Relaxed structures from a DFT study of interstitial Na at the 90° Shockley partial in Si (Fd-3m)

They can include metastable forms and reference structures, such as a clean host or a free molecule. Learned potentials proposed many of the starting structures, and made any amorphous part.

The defect in the dipole's cell (NaSi576, charge -1), relaxed in r2SCAN:
577
Lattice="18.8602 -18.9094 0.0129 21.0645 18.9094 -0.0214 0 0 15.3992" pbc="T T T"
Si 19.643 -16.151 0.019
Si 21.831 -15.348 0.02
Si 15.068 -12.998 0.016
Si 21.737 -12.992 0.015
Si 17.288 -12.207 0.018
Si 23.922 -12.161 0.014
Si 10.552 -9.853 0.017
Si 17.25 -9.844 0.014
Si 23.891 -9.819 0.01
Si 19.473 -9.062 0.013
Si 19.494 -6.706 0.013
Si 26.113 -6.694 0.002
Si 8.262 -5.88 0.011
Si 15.061 -5.9 0.007
Si 21.717 -5.918 0.01
Si 28.33 -5.926 0.024
Si 21.804 -3.565 0.011
Si 28.371 -3.576 0.035
Si 15.161 -3.537 0.007
Si 3.682 -2.757 0.021
Si 17.427 -2.762 0.007
Si 24.031 -2.786 0.006
Si 17.736 -0.416 0.014
Si 1.086 0.396 0.031
Si 19.964 0.396 -0.004
Si 20.269 2.742 0.007
Si 34.022 2.705 0.018
Si 7.345 2.791 0.003
Si 13.754 2.889 0.019
Si 22.511 3.548 0.006
Si 29.325 3.522 0.048
Si 36.23 3.547 0.007
Si 15.965 3.597 0.009
Si 16.023 5.934 0.011
Si 22.626 5.904 0.005
Si 29.363 5.898 0.02
Si 18.235 6.703 0.004
Si 24.865 6.688 0.007
Si 31.62 6.661 0
Si 18.253 9.05 0.006
Si 11.642 9.061 -0.008
Si 24.898 9.052 0.004
Si 13.849 9.822 0.027
Si 20.46 9.846 0
Si 27.131 9.836 0.014
Si 20.424 12.201 -0.002
Si 27.107 12.21 0.002
Si 16.022 12.928 -0.009
Si 22.632 12.994 -0.004
Si 22.538 15.353 -0.006
Si 18.108 16.129 -0.009
Si 3.352 -0.398 0.082
Si 7.635 0.428 0.073
Si 13.823 12.156 0.059
Si 30.598 -2.859 0.158
Si 13.355 0.606 0.264
Si 31.231 -0.639 0.678
Si 11.142 0.615 1.257
Si 33.4 -0.619 1.681
Si 11.72 -3.427 1.807
Si 10.586 2.867 1.761
Si 16.326 -16.148 1.945
Si 18.527 -15.347 1.946
Si 18.42 -12.991 1.94
Si 25.024 -12.959 1.924
Si 13.894 -12.254 1.939
Si 20.627 -12.201 1.938
Si 13.887 -9.863 1.931
Si 20.587 -9.847 1.935
Si 27.182 -9.818 1.908
Si 16.123 -9.067 1.941
Si 29.401 -9.094 1.927
Si 9.431 -9.036 1.944
Si 22.795 -9.046 1.936
Si 29.391 -6.773 1.935
Si 16.154 -6.693 1.943
Si 22.813 -6.697 1.934
Si 9.436 -6.635 1.931
Si 18.395 -5.915 1.94
Si 25.028 -5.914 1.928
Si 11.684 -5.825 1.871
Si 18.497 -3.555 1.943
Si 25.106 -3.564 1.931
Si 33.752 -2.916 1.935
Si 20.738 -2.759 1.936
Si 14.052 -2.706 1.91
Si 21.01 -0.409 1.924
Si 27.56 -0.434 1.89
Si 23.258 0.401 1.891
Si 37.718 0.402 1.92
Si 16.979 2.748 1.939
Si 23.612 2.742 1.923
Si 4.079 2.76 1.935
Si 32.729 3.389 1.928
Si 19.204 3.541 1.935
Si 25.893 3.512 1.936
Si 6.231 3.608 1.907
Si 12.721 3.726 1.923
Si 32.72 5.805 1.922
Si 19.308 5.895 1.931
Si 25.988 5.883 1.924
Si 12.74 6.034 1.932
Si 14.957 6.734 1.936
Si 21.53 6.697 1.93
Si 8.343 6.768 1.863
Si 28.268 9.041 1.94
Si 14.955 9.063 1.947
Si 21.561 9.056 1.928
Si 17.157 9.84 1.931
Si 23.785 9.849 1.927
Si 17.119 12.182 1.931
Si 23.758 12.213 1.925
Si 19.31 12.984 1.924
Si 25.982 13.011 1.928
Si 19.212 15.335 1.918
Si 21.398 16.141 1.918
Si 21.088 18.5 1.929
Si 31.587 -6.013 2.023
Si 4.836 -3.533 1.95
Si 27.323 -2.79 1.957
Si 7.061 -2.705 1.958
Si 14.536 -0.381 2.01
Si 4.484 0.414 2.002
Si 16.75 0.395 1.964
Si 30.378 2.654 2.031
Si 28.243 6.648 1.971
Si 31.568 -3.687 2.098
Si 6.797 -0.338 2.108
Si 29.822 0.314 2.343
Si 11.241 -0.344 3.464
Si 34.266 0.342 3.699
Si 9.474 3.683 3.696
Si 26.082 -9.069 3.841
Si 12.771 -9.032 3.847
Si 12.788 -6.635 3.825
Si 10.661 -2.649 3.755
Si 24.273 -0.41 3.825
Si 36.575 -0.42 3.791
Si 1.108 0.404 3.849
Si 26.486 0.384 3.785
Si 33.981 2.706 3.829
Si 13.697 2.778 3.829
Si 36.207 3.531 3.836
Si 22.636 5.904 3.85
Si 9.452 6.008 3.766
Si 24.878 6.692 3.848
Si 24.915 9.065 3.848
Si 27.15 12.256 3.849
Si 22.622 12.985 3.848
Si 22.52 15.341 3.843
Si 18.107 16.141 3.842
Si 19.649 -16.148 3.871
Si 21.835 -15.343 3.872
Si 15.06 -13.013 3.859
Si 21.732 -12.993 3.864
Si 17.283 -12.217 3.862
Si 23.925 -12.195 3.859
Si 10.547 -9.869 3.863
Si 17.253 -9.854 3.86
Si 23.882 -9.852 3.857
Si 19.476 -9.066 3.86
Si 19.503 -6.708 3.858
Si 26.076 -6.741 3.852
Si 28.292 -6.038 3.855
Si 15.044 -5.876 3.865
Si 21.725 -5.91 3.857
Si 8.324 -5.802 3.865
Si 28.307 -3.729 3.865
Si 21.822 -3.557 3.853
Si 34.818 -3.622 3.888
Si 15.119 -3.502 3.872
Si 8.315 -3.388 3.855
Si 3.657 -2.766 3.866
Si 17.404 -2.751 3.869
Si 24.045 -2.761 3.85
Si 3.339 -0.406 3.872
Si 17.716 -0.404 3.928
Si 13.438 0.421 3.901
Si 19.975 0.392 3.882
Si 20.279 2.74 3.858
Si 26.982 2.705 3.88
Si 7.3 2.893 3.858
Si 15.915 3.548 3.859
Si 22.523 3.543 3.851
Si 29.359 5.826 3.914
Si 16.001 5.901 3.861
Si 31.605 6.639 3.855
Si 18.218 6.682 3.854
Si 11.646 6.772 3.853
Si 18.242 9.032 3.853
Si 11.636 9.093 3.86
Si 13.855 9.814 3.88
Si 20.45 9.835 3.853
Si 27.151 9.866 3.858
Si 13.836 12.137 3.913
Si 20.415 12.191 3.85
Si 16.018 12.946 3.866
Si 30.447 -2.877 4.031
Si 29.312 3.428 3.979
Si 7.711 0.603 4.125
Si 29.882 -0.632 4.554
Si 9.915 0.607 5.125
Si 27.663 -0.611 5.528
Si 10.453 2.852 5.628
Si 11.71 -3.437 5.74
Si 33.405 -0.438 5.719
Si 37.701 0.394 5.709
Si 8.357 6.749 5.716
Si 21.106 18.508 5.745
Si 16.297 -16.157 5.787
Si 18.507 -15.358 5.793
Si 18.409 -13 5.791
Si 25.023 -12.944 5.798
Si 13.933 -12.21 5.784
Si 20.618 -12.21 5.79
Si 20.578 -9.855 5.787
Si 13.906 -9.836 5.771
Si 27.188 -9.827 5.761
Si 16.139 -9.055 5.783
Si 22.786 -9.061 5.781
Si 29.395 -9.064 5.795
Si 9.429 -9.045 5.79
Si 16.168 -6.69 5.779
Si 22.799 -6.715 5.783
Si 29.385 -6.741 5.803
Si 9.435 -6.646 5.786
Si 31.592 -6.003 5.847
Si 18.408 -5.914 5.782
Si 25.01 -5.942 5.777
Si 11.678 -5.834 5.764
Si 18.515 -3.558 5.781
Si 25.062 -3.606 5.78
Si 4.822 -3.55 5.781
Si 27.273 -2.895 5.77
Si 20.758 -2.757 5.78
Si 33.694 -2.801 5.786
Si 7.031 -2.708 5.771
Si 14.013 -2.7 5.82
Si 21.056 -0.412 5.791
Si 4.325 0.408 5.822
Si 16.586 0.403 5.849
Si 23.287 0.404 5.773
Si 16.967 2.743 5.787
Si 23.605 2.749 5.781
Si 4.083 2.772 5.784
Si 19.2 3.535 5.779
Si 25.87 3.535 5.783
Si 32.849 3.507 5.786
Si 6.24 3.63 5.802
Si 12.668 3.58 5.755
Si 12.708 5.926 5.763
Si 19.306 5.893 5.778
Si 25.978 5.898 5.78
Si 32.778 5.881 5.775
Si 14.922 6.692 5.786
Si 21.531 6.688 5.776
Si 28.23 6.669 5.809
Si 14.937 9.032 5.802
Si 21.561 9.047 5.775
Si 28.262 9.052 5.787
Si 17.147 9.81 5.779
Si 23.785 9.836 5.774
Si 17.12 12.151 5.776
Si 23.754 12.2 5.77
Si 19.305 12.984 5.773
Si 25.974 12.996 5.771
Si 19.214 15.341 5.769
Si 21.403 16.145 5.769
Si 31.566 -3.68 5.905
Si 6.533 -0.373 5.884
Si 14.268 -0.34 5.948
Si 30.625 2.679 5.887
Si 31.22 0.372 6.18
Si 9.819 -0.372 7.311
Si 26.751 0.34 7.541
Si 10.412 -2.681 7.597
Si 24.433 -0.413 7.642
Si 34.512 0.369 7.602
Si 9.471 3.676 7.588
Si 9.444 5.999 7.643
Si 19.643 -16.151 7.717
Si 21.831 -15.348 7.719
Si 15.066 -12.999 7.714
Si 21.737 -12.991 7.714
Si 17.287 -12.206 7.717
Si 23.922 -12.161 7.713
Si 10.547 -9.864 7.717
Si 17.252 -9.842 7.713
Si 23.891 -9.82 7.709
Si 12.779 -9.053 7.698
Si 19.476 -9.057 7.712
Si 26.099 -9.036 7.687
Si 12.809 -6.671 7.676
Si 19.503 -6.698 7.712
Si 26.112 -6.696 7.702
Si 8.262 -5.881 7.71
Si 15.06 -5.901 7.706
Si 21.727 -5.906 7.709
Si 28.325 -5.928 7.724
Si 28.363 -3.582 7.732
Si 34.8 -3.638 7.687
Si 8.189 -3.508 7.699
Si 15.161 -3.538 7.706
Si 21.828 -3.549 7.71
Si 3.682 -2.756 7.72
Si 17.428 -2.762 7.705
Si 24.058 -2.752 7.702
Si 17.738 -0.415 7.712
Si 36.722 -0.414 7.663
Si 1.091 0.397 7.728
Si 19.97 0.395 7.692
Si 20.272 2.741 7.707
Si 27.02 2.697 7.667
Si 34.01 2.704 7.713
Si 7.345 2.791 7.702
Si 13.752 2.889 7.718
Si 29.324 3.437 7.745
Si 22.518 3.545 7.706
Si 36.221 3.547 7.704
Si 15.963 3.598 7.708
Si 29.362 5.833 7.721
Si 16.023 5.934 7.71
Si 22.628 5.902 7.704
Si 31.605 6.646 7.699
Si 11.649 6.739 7.684
Si 18.235 6.703 7.704
Si 24.868 6.683 7.707
Si 18.253 9.049 7.705
Si 24.899 9.048 7.704
Si 11.641 9.062 7.692
Si 13.847 9.824 7.727
Si 20.46 9.846 7.699
Si 27.132 9.832 7.713
Si 20.424 12.201 7.697
Si 27.107 12.207 7.701
Si 16.016 12.936 7.69
Si 22.633 12.995 7.696
Si 22.539 15.353 7.693
Si 18.098 16.13 7.691
Si 3.355 -0.397 7.78
Si 7.635 0.428 7.772
Si 13.819 12.158 7.761
Si 30.579 -2.851 7.863
Si 13.352 0.607 7.963
Si 31.118 -0.606 8.372
Si 11.14 0.615 8.957
Si 33.332 -0.609 9.359
Si 11.719 -3.428 9.506
Si 10.585 2.867 9.461
Si 16.327 -16.148 9.638
Si 18.527 -15.346 9.643
Si 18.42 -12.99 9.638
Si 25.024 -12.959 9.624
Si 13.892 -12.255 9.637
Si 20.627 -12.2 9.637
Si 13.887 -9.864 9.63
Si 20.588 -9.845 9.634
Si 27.181 -9.818 9.608
Si 16.124 -9.066 9.639
Si 29.4 -9.096 9.627
Si 9.43 -9.038 9.643
Si 22.796 -9.044 9.635
Si 29.389 -6.775 9.633
Si 16.156 -6.692 9.642
Si 22.816 -6.694 9.633
Si 9.436 -6.637 9.631
Si 18.398 -5.913 9.638
Si 25.03 -5.909 9.627
Si 11.683 -5.825 9.57
Si 18.502 -3.552 9.641
Si 25.112 -3.558 9.628
Si 4.837 -3.533 9.649
Si 33.734 -2.9 9.63
Si 20.746 -2.755 9.63
Si 14.051 -2.706 9.609
Si 21.031 -0.406 9.612
Si 27.588 -0.427 9.583
Si 23.292 0.394 9.559
Si 37.721 0.403 9.605
Si 16.978 2.748 9.637
Si 23.625 2.738 9.621
Si 4.079 2.76 9.634
Si 32.726 3.387 9.628
Si 19.204 3.54 9.633
Si 25.913 3.499 9.616
Si 6.231 3.608 9.606
Si 12.72 3.726 9.623
Si 32.719 5.803 9.62
Si 19.307 5.895 9.629
Si 25.993 5.873 9.622
Si 12.74 6.034 9.632
Si 14.956 6.734 9.636
Si 21.53 6.696 9.628
Si 8.343 6.768 9.563
Si 28.269 9.033 9.637
Si 14.955 9.062 9.646
Si 21.561 9.055 9.627
Si 17.156 9.84 9.629
Si 23.785 9.848 9.625
Si 17.118 12.182 9.625
Si 23.759 12.212 9.624
Si 19.31 12.984 9.622
Si 25.982 13.011 9.626
Si 19.212 15.335 9.612
Si 21.398 16.141 9.615
Si 21.09 18.5 9.622
Si 31.582 -6.008 9.724
Si 27.328 -2.783 9.658
Si 7.061 -2.705 9.657
Si 14.534 -0.38 9.707
Si 4.485 0.414 9.701
Si 16.748 0.395 9.659
Si 30.377 2.648 9.729
Si 28.249 6.637 9.657
Si 31.555 -3.682 9.798
Si 6.797 -0.338 9.808
Si 29.781 0.347 10.032
Si 11.241 -0.344 11.164
Si 34.281 0.34 11.354
Si 9.474 3.684 11.396
Si 26.081 -9.069 11.54
Si 12.773 -9.03 11.546
Si 12.789 -6.634 11.524
Si 24.042 -2.762 11.546
Si 10.661 -2.649 11.454
Si 24.258 -0.41 11.519
Si 36.586 -0.42 11.474
Si 1.108 0.404 11.544
Si 26.463 0.391 11.451
Si 33.994 2.704 11.518
Si 13.696 2.778 11.529
Si 22.522 3.541 11.542
Si 36.216 3.532 11.533
Si 22.636 5.903 11.548
Si 9.452 6.008 11.465
Si 24.877 6.691 11.541
Si 24.915 9.065 11.545
Si 20.416 12.191 11.548
Si 27.149 12.257 11.546
Si 22.622 12.985 11.546
Si 22.521 15.341 11.54
Si 18.11 16.14 11.536
Si 19.649 -16.148 11.568
Si 21.835 -15.343 11.571
Si 15.062 -13.011 11.556
Si 21.732 -12.993 11.563
Si 17.285 -12.217 11.561
Si 23.925 -12.195 11.558
Si 10.548 -9.866 11.562
Si 17.253 -9.853 11.559
Si 23.882 -9.852 11.556
Si 19.476 -9.066 11.559
Si 19.503 -6.708 11.557
Si 26.076 -6.74 11.551
Si 28.294 -6.041 11.555
Si 15.045 -5.875 11.564
Si 21.724 -5.91 11.556
Si 8.324 -5.801 11.564
Si 28.307 -3.732 11.562
Si 21.82 -3.558 11.552
Si 34.821 -3.624 11.57
Si 15.119 -3.501 11.57
Si 8.314 -3.387 11.555
Si 3.657 -2.766 11.564
Si 17.405 -2.75 11.566
Si 3.34 -0.406 11.57
Si 17.716 -0.404 11.62
Si 13.438 0.421 11.6
Si 19.976 0.392 11.567
Si 20.278 2.74 11.554
Si 26.986 2.707 11.579
Si 7.3 2.893 11.558
Si 15.914 3.548 11.558
Si 29.361 5.836 11.612
Si 16.001 5.9 11.56
Si 31.608 6.643 11.551
Si 18.218 6.682 11.553
Si 11.646 6.771 11.553
Si 18.243 9.032 11.55
Si 11.636 9.092 11.56
Si 13.856 9.813 11.579
Si 20.45 9.835 11.551
Si 27.151 9.867 11.552
Si 13.837 12.136 11.609
Si 16.019 12.944 11.559
Si 30.439 -2.861 11.735
Si 29.32 3.439 11.672
Si 7.71 0.603 11.825
Si 29.876 -0.606 12.253
Si 9.914 0.607 12.825
Si 27.576 -0.637 13.203
Si 10.453 2.851 13.328
Si 11.711 -3.436 13.439
Si 33.511 -0.465 13.394
Si 37.706 0.394 13.4
Si 8.357 6.749 13.416
Si 21.11 18.508 13.441
Si 16.301 -16.157 13.485
Si 18.509 -15.359 13.492
Si 18.409 -13.001 13.49
Si 25.023 -12.944 13.497
Si 13.942 -12.204 13.483
Si 20.618 -12.211 13.489
Si 20.576 -9.857 13.487
Si 13.909 -9.83 13.47
Si 27.189 -9.827 13.461
Si 16.141 -9.053 13.482
Si 22.784 -9.064 13.481
Si 29.396 -9.064 13.495
Si 9.43 -9.041 13.488
Si 16.167 -6.689 13.479
Si 22.794 -6.719 13.483
Si 29.388 -6.741 13.502
Si 9.436 -6.643 13.486
Si 31.596 -6.004 13.543
Si 18.405 -5.915 13.481
Si 25.004 -5.949 13.477
Si 11.679 -5.832 13.463
Si 18.509 -3.56 13.48
Si 25.048 -3.615 13.479
Si 4.821 -3.55 13.48
Si 27.262 -2.921 13.472
Si 20.75 -2.76 13.478
Si 33.712 -2.828 13.481
Si 7.031 -2.708 13.471
Si 14.015 -2.699 13.52
Si 21.032 -0.414 13.485
Si 4.323 0.408 13.522
Si 16.59 0.402 13.546
Si 23.251 0.41 13.454
Si 16.967 2.742 13.485
Si 4.082 2.772 13.483
Si 23.592 2.752 13.479
Si 19.2 3.535 13.477
Si 25.852 3.546 13.465
Si 32.89 3.523 13.483
Si 6.239 3.63 13.501
Si 12.668 3.58 13.456
Si 12.709 5.926 13.463
Si 19.306 5.893 13.477
Si 25.973 5.906 13.477
Si 32.787 5.894 13.472
Si 14.923 6.69 13.485
Si 21.531 6.688 13.474
Si 28.222 6.685 13.497
Si 14.939 9.031 13.5
Si 21.561 9.048 13.474
Si 28.26 9.065 13.484
Si 17.148 9.809 13.477
Si 23.785 9.837 13.472
Si 17.122 12.151 13.472
Si 23.754 12.201 13.468
Si 19.307 12.983 13.471
Si 25.974 12.996 13.47
Si 19.217 15.34 13.465
Si 21.404 16.144 13.466
Si 31.571 -3.68 13.594
Si 6.532 -0.373 13.584
Si 14.271 -0.34 13.647
Si 30.671 2.719 13.567
Si 31.363 0.36 13.805
Si 9.819 -0.372 15.011
Na 29.108 0.816 15.079
Si 10.413 -2.68 15.297
Si 26.556 0.321 15.264
Si 34.545 0.372 15.306
Si 9.47 3.675 15.288
Si 9.444 5.998 15.342
Si 12.783 -9.048 15.398
Si 26.1 -9.035 15.386
Si 12.811 -6.667 15.376
Si 34.814 -3.648 15.389
Si 8.19 -3.507 15.399
Si 24.303 -0.446 15.352
Si 36.748 -0.414 15.364
Si 26.96 2.724 15.371
Si 11.65 6.738 15.384
